First-principles data

## cubic BaTiO3 (space group Pm-3m)
SCAN results
calculated band gap: 2.20 eV
experimental value: band gap 3.41 eV (thermal gap from high-temperature equilibrium conductivity (above 600 C), conductivity minimum vs PO2)